Calculated properties

formula & space group & case & method & result \\
\hline
NbIr & Pmma & Ta atom occupying a Nb lattice site (site 1 of 2), 1 in 12 & HSEsol & D(E) averaged from about 0.4 eV below to about 0.4 eV above EF 0.661 states/eV per atom \\
InGa2N2As & P3m1 & neutral In-on-As antisite, 24-atom cell & DFT (PBEsol) & D(E) averaged from about 0.4 eV below to about 0.4 eV above EF 0.093 states/eV per atom \\
PtAuAgZn & P4mm & - & r²SCAN+rVV10 & D(E) averaged from about 0.4 eV below to about 0.4 eV above EF 0.267 states/eV per atom \\
HfIrGa5 & P4/mmm & neutral Ga-on-Ir antisite, 28-atom cell & r2SCAN meta-GGA & D(E) averaged from about 0.4 eV below to about 0.4 eV above EF 0.314 states/eV per atom \\
LiSr2Fe2N3 & C2/c & - & HSE06 hybrid DFT & D(E) averaged from about 0.4 eV below to about 0.4 eV above EF 0.005 states/eV per atom; largest single-site spin moment (m_max) 2.753 μ_B \\
YAg7Al5 & C2 & - & r2SCAN meta-GGA & D(E) averaged from about 0.4 eV below to about 0.4 eV above EF 0.276 states/eV per atom \\
PdAg2 & Pnma & - & DFT-LDA & D(E) averaged from about 0.4 eV below to about 0.4 eV above EF 0.373 states/eV per atom \\
ScHf2Rh4Zn & R-3m & Al atom occupying a Zn lattice site, 1 in 4 & HSE06 hybrid DFT & D(E) averaged from about 0.4 eV below to about 0.4 eV above EF 0.450 states/eV per atom \\
rock-salt TaC & Fm-3m & Fe substituting for Ta, 1 in 16 & HSEsol & D(E) averaged from about 0.4 eV below to about 0.4 eV above EF 0.281 states/eV per atom; spin polarization near the Fermi level 0.61 %; largest single-site spin moment (m_max) 3.672 μ_B \\
Au3Ag2Bi3 & P63/mcm & In atom occupying an Ag lattice site, 1 in 8 & r²SCAN-L & D(E) averaged from about 0.4 eV below to about 0.4 eV above EF 0.378 states/eV per atom \\
NbWAlC & P-3m1 & - & r²SCAN-L & D(E) averaged from about 0.4 eV below to about 0.4 eV above EF 0.425 states/eV per atom \\
Y8Ge3PS4 & R-3m & neutral Y interstitial, 32-atom cell & DFT (PBEsol) & D(E) averaged from about 0.4 eV below to about 0.4 eV above EF 0.296 states/eV per atom \\
Y2RuIn3 & P63/mmc & neutral Ru interstitial, 36-atom cell & HSE06 hybrid DFT & D(E) averaged from about 0.4 eV below to about 0.4 eV above EF 0.403 states/eV per atom \\
Mg2FeCo3 & R-3m & neutral Co-on-Fe antisite, 24-atom cell & r2SCAN meta-GGA & D(E) averaged from about 0.4 eV below to about 0.4 eV above EF 0.636 states/eV per atom; spin polarization near the Fermi level -50.30 %; total magnetization of the cell 28.29 μ_B; largest single-site spin moment (m_max) 2.851 μ_B \\
alpha-FeMoO4 & - & neutral Fe interstitial, 24-atom cell & DFT (PBEsol) & D(E) averaged from about 0.4 eV below to about 0.4 eV above EF 0.437 states/eV per atom; spin polarization near the Fermi level -96.97 %; total magnetization of the cell 18 μ_B; largest single-site spin moment (m_max) 3.337 μ_B \\
HfZrTaSe6 & R3 & - & r²SCAN+rVV10 & D(E) averaged from about 0.4 eV below to about 0.4 eV above EF 0.383 states/eV per atom \\